Calculated properties

Y2NiCuC [P4/mmm], neutral C-on-Ni antisite, 30-atom cell
functional: r2SCAN meta-GGA
density of states within about 0.4 eV of the Fermi energy: 0.595 states/eV per atom

NiS2, Pt substituting for Ni in a sheet, site fraction 1/8
functional: DFT-LDA
remark: doubtful: it includes the strain energy of another functional's geometry
substitution energy: 0.1 eV

orthorhombic Ca3H2Pb [Cmcm]
functional: GGA-PBEsol
formation energy from the elements: -0.6 eV per atom

tetragonal AlAuS2 [P42/m], (101) surface, 16.7 Å thick layer
functional: WC
remark: doubtful: it includes the strain energy of another functional's geometry
surface energy per unit area: 0.4 J m⁻²

tetragonal Ag2SnZn2 [P4/mbm], (100) surface, 11.8 Å thick layer
functional: r2SCAN meta-GGA
remark: doubtful
density of states within about 0.2 eV of the Fermi energy: 0.284 states/eV per atom

tetragonal In2N4ScY [I-4m2], (100) surface, 7.1 Å thick layer
functional: r2SCAN meta-GGA
calculated band-gap energy: 1.1 eV

MgY3Ir2RhZn2 [Amm2], (010) surface, 18.5 Å film
functional: PET-MAD-S 1.6 (machine-learned potential)
surface energy per unit area: 1.6 J m⁻²

TaRh [P4/mmm]
functional: PET-OMAD-S (machine-learned potential)
volume per atom: 15 Å^3/atom